First-principles data

- step 1,3-cyclohexadiene* → cyclo[CH2CHCHCHCHCH]* + H* on Ru(0001) bearing a precoverage of 11.8 F atoms per nm², 1.02 nm² cell, chd: 1,3-cyclohexadiene: harmonic transition-state theory on RPBE//rev-vdW-DF2 (remark: the barrier may be too low, as DFT didn't follow the whole path; any barrier to entering the layer is left out; may be too fast, as any rise to the separated fragments isn't counted) log10 of the reaction probability per collision from the gas (300 °C, if the layer doesn't block it) -11.0
- reaction MoCp2Cl2* → MoCpCl2* + (Cp)* on Mo(110) precovered with 9.1 NH per nm², lateral cell area: 1.75 nm²: harmonic transition-state theory on rev-vdW-DF2 (remark: this method missed its lab check on clean surfaces' barriers; the layer has a lower arrangement that the search missed; the layer rearranges into a higher form than its reference, and a lower one may exist; any barrier to entering the layer is left out; only an estimate, as no saddle converged; may be too fast, as any rise to the separated fragments isn't counted) log10 of the reaction probability per collision from the gas (300 °C, if the layer doesn't block it) 0.0